Simulation summary

* gaseous RuOI⁺, singlet, cation of: iodooxoruthenium: B2GP-PLYP-D3(BJ)//ωB97X-D3(BJ) (remark: a ground state's spin is unsure) electronic energy of the quintet relative to the singlet 0.16 eV